crystal & symmetry & case & method & workfunction [eV] & experiment \\
\hline
Ir$_{3}$In$_{2}$Ga$_{2}$ & P4/mmm, No. 123 & (001) facet & DFT-r2SCAN & 4.75 & - \\
Sr$_{2}$PdPt & Fm$\bar{3}$m, No. 225 & (211) facet & DFT-PBE & 2.74 & - \\
Ba$_{2}$Rh$_{3}$Pt & R$\bar{3}$m, No. 166 & (10$\bar{1}$1) facet & DFT-r2SCAN & 2.05 & - \\
Pd$_{2}$PrH$_{2}$ & #191 & (10$\bar{1}$0) surface & DFT-r2SCAN & 4.18 & - \\
RhTaO$_{4}$ & Cmmm, No. 65 & (010) facet & DFT-r2SCAN & 5.53 & - \\
InTe (indium monotelluride) & Fm$\bar{3}$m, No. 225 & (111) facet & DFT-PBE & 3.99 & - \\
CrB & Cmcm & (111) surface, no spin & DFT-PBE & 5.03 & CrB (Cmcm): work function = 3.02 eV (extrapolated to 0 K from linear high-temperature dependence) \\
B19 MoIr & Pmma & (001) surface & DFT-r2SCAN & 5.02 & - \\
Ba$_{2}$Sr$_{2}$Nb$_{3}$O$_{10}$ & I4/mmm, No. 139 & (001) facet & r²SCAN+rVV10 & 1.94 & - \\
BaPb$_{3}$ & Pm$\bar{3}$m, No. 221 & (111) facet & DFT-PBE & 2.97 & - \\
Li$_{2}$PdBi & F$\bar{4}$3m, No. 216 & (110) facet & r²SCAN+rVV10 & 4.11 & - \\
OsSb2 & Pnnm & (001) surface & r²SCAN+rVV10 & 4.55 & - \\
CsHf$_{3}$H$_{4}$Te$_{2}$ & P4/mmm, No. 123 & (001) facet & r²SCAN+rVV10 & 2.25 & - \\
ThIrGe$_{3}$ & Cmmm, No. 65 & (201) facet & r²SCAN+rVV10 & 3.86 & - \\
CaPtAl$_{4}$Si$_{2}$ & R$\bar{3}$m, No. 166 & (0001) facet & DFT-r2SCAN & 2.21 & - \\
Heusler ScAg$_{2}$In & - & (111) facet & DFT-PBE & 4.40 & - \\